[transition-state theory on ωB97M-V//r2SCAN+rVV10] amorphous HfO2 with 6.7 OH per nm², reaction C5H9O2* + H2O → tBuCOOH + OH* at a full inhibitor layer of pivalic acid (bound by tBuCOOH + OH* → C5H9O2* + H2O; 3.3 per nm²), 1.19 nm² cell, gas at 10 Pa (remark: r2SCAN+rVV10 missed its lab check on layers' densities and losses; a higher saddle may lie on the way; includes a rearrangement of the surface; one patch of a glass that a learned potential made): Arrhenius Ea of the reaction from the adsorbed state at 250 °C = 1.22 eV, log10 of the rate constant from the adsorbed state in s⁻¹ at 250 °C = 0.8